Task: estimate the DFT (r2SCAN) result for C₁₂Rh₅Tb₈ [C2/m, monoclinic].
Answer: Tb 5d partial density of states at the Fermi level per eV per Tb atom 0.26, Rh 4d partial density of states at the Fermi level per eV per Rh atom 0.24 and C 2p partial density of states at the Fermi level per eV per C atom 0.12

Task: estimate the DFT (r2SCAN) result for Ba₂PdRhZn₆ [Fm3̄m, cubic].
Answer: Ba 5d partial density of states at the Fermi level per eV per Ba atom 0.67, Rh 4d partial density of states at the Fermi level per eV per Rh atom 0.23, Pd 4d partial density of states at the Fermi level per eV per Pd atom 0.10 and Zn 3d partial density of states at the Fermi level per eV per Zn atom 0.004

Q: What does DFT (r2SCAN) give for Co₄Ge₁₂InYb₇ [P4/m, tetragonal]?
A: The Yb 5d partial density of states at the Fermi level per eV per Yb atom is 0.38, the Yb 4f partial density of states at the Fermi level per eV per Yb atom is 1.11, the Co 3d partial density of states at the Fermi level per eV per Co atom is 0.99, the In 5s partial density of states at the Fermi level per eV per In atom is 0.022, the In 5p partial density of states at the Fermi level per eV per In atom is 0.22 and the Ge 4s partial density of states at the Fermi level per eV per Ge atom is 0.032.

Task: estimate the DFT (r2SCAN) result for Mg2HfZrRh4 [P4/mmm].
Answer: Hf 5d partial density of states at the Fermi level per eV per Hf atom 0.31, Zr 4d partial density of states at the Fermi level per eV per Zr atom 0.37 and Rh 4d partial density of states at the Fermi level per eV per Rh atom 0.15

Task: estimate the DFT (r2SCAN) result for CoNi3Ge4 [Pm].
Answer: Co 3d partial density of states at the Fermi level per eV per Co atom 0.65, Ni 3d partial density of states at the Fermi level per eV per Ni atom 0.31, Ge 4s partial density of states at the Fermi level per eV per Ge atom 0.043 and Ge 4p partial density of states at the Fermi level per eV per Ge atom 0.15

Q: What does DFT (r2SCAN) give for Ca3LaAu2 [Pmc21]?
A: The Ca 3d partial density of states at the Fermi level per eV per Ca atom is 0.41, the La 5d partial density of states at the Fermi level per eV per La atom is 1.24, the La 4f partial density of states at the Fermi level per eV per La atom is 0.13 and the Au 5d partial density of states at the Fermi level per eV per Au atom is 0.039.

Task: estimate the DFT (r2SCAN) result for Y2Co2Ag [Cmmm].
Answer: Y 4d partial density of states at the Fermi level per eV per Y atom 0.45, Co 3d partial density of states at the Fermi level per eV per Co atom 0.21 and Ag 4d partial density of states at the Fermi level per eV per Ag atom 0.028

Task: estimate the DFT (r2SCAN) result for Co₈CrZr₃ [R3m, rhombohedral].
Answer: Zr 4d partial density of states at the Fermi level per eV per Zr atom 0.62, Cr 3d partial density of states at the Fermi level per eV per Cr atom 0.44 and Co 3d partial density of states at the Fermi level per eV per Co atom 1.06

Q: What does DFT (r2SCAN) give for CaGa₇Ni₅ [Imm2, orthorhombic]?
A: The Ca 3d partial density of states at the Fermi level per eV per Ca atom is 0.35, the Ni 3d partial density of states at the Fermi level per eV per Ni atom is 0.66, the Ga 4s partial density of states at the Fermi level per eV per Ga atom is 0.046 and the Ga 4p partial density of states at the Fermi level per eV per Ga atom is 0.31.

Q: What does DFT (r2SCAN) give for CoTaTi₂ [P4/mmm, tetragonal]?
A: The Ti 3d partial density of states at the Fermi level per eV per Ti atom is 0.98, the Ta 5d partial density of states at the Fermi level per eV per Ta atom is 0.52 and the Co 3d partial density of states at the Fermi level per eV per Co atom is 0.25.

Q: What does DFT (r2SCAN) give for YNi6P4 [P-6m2]?
A: The Y 4d partial density of states at the Fermi level per eV per Y atom is 0.24, the Ni 3d partial density of states at the Fermi level per eV per Ni atom is 0.40 and the P 3p partial density of states at the Fermi level per eV per P atom is 0.26.

Task: estimate the DFT (r2SCAN) result for SeZr₃ [P4₂/n, tetragonal].
Answer: Zr 4d partial density of states at the Fermi level per eV per Zr atom 0.76 and Se 4p partial density of states at the Fermi level per eV per Se atom 0.057

Task: estimate the DFT (r2SCAN) result for La₂MgRh₄Sb₃ [P4̄m2, tetragonal].
Answer: La 5d partial density of states at the Fermi level per eV per La atom 0.60, La 4f partial density of states at the Fermi level per eV per La atom 0.076, Rh 4d partial density of states at the Fermi level per eV per Rh atom 0.65, Sb 5s partial density of states at the Fermi level per eV per Sb atom 0.016 and Sb 5p partial density of states at the Fermi level per eV per Sb atom 0.31

Task: estimate the DFT (r2SCAN) result for Au₄Ba₂Sn₃Zn [P4̄m2, tetragonal].
Answer: Ba 5d partial density of states at the Fermi level per eV per Ba atom 0.56, Au 5d partial density of states at the Fermi level per eV per Au atom 0.096, Zn 3d partial density of states at the Fermi level per eV per Zn atom 0.004, Sn 5s partial density of states at the Fermi level per eV per Sn atom 0.042 and Sn 5p partial density of states at the Fermi level per eV per Sn atom 0.54

Task: estimate the DFT (r2SCAN) result for Ag₂GaPdSc₄ [R3̄m, rhombohedral].
Answer: Sc 3d partial density of states at the Fermi level per eV per Sc atom 0.97, Pd 4d partial density of states at the Fermi level per eV per Pd atom 0.15, Ag 4d partial density of states at the Fermi level per eV per Ag atom 0.085, Ga 4s partial density of states at the Fermi level per eV per Ga atom 0.017 and Ga 4p partial density of states at the Fermi level per eV per Ga atom 0.39

Q: What does r2SCAN+U give for AgCu₂F₈Sn [C2/m, monoclinic]?
A: The Ag 4d partial density of states at the Fermi level per eV per Ag atom is 0.10, the Cu 3d partial density of states at the Fermi level per eV per Cu atom is 2.44, the Sn 5s partial density of states at the Fermi level per eV per Sn atom is 0.046, the Sn 5p partial density of states at the Fermi level per eV per Sn atom is 0.020 and the F 2p partial density of states at the Fermi level per eV per F atom is 0.10.